Calculated properties

crystal; space group; system; functional; remark; result
CoAl₃; P6₃/mmc; (0001)-oriented surface, 15.0 Å film; BEEF-vdW; -; computed band-gap energy 0.00 eV
FeCo₈Ni₃; P3̄1m; (101̄0)-oriented surface, 3.7 Å film; optB88-vdW; doubtful: it includes the strain energy of another functional's geometry; γ_surf 2.98 J/m^2
Pt2AuAg3; P-3m1; (0001) surface, 7.1 Å film; PET-OMat-S (machine-learned potential); -; γ_surf 0.93 J/m^2
ZrTi6Ge4; R-3m; (0001) surface, 7.0 Å film; HSE06 hybrid DFT; -; computed band-gap energy 0.00 eV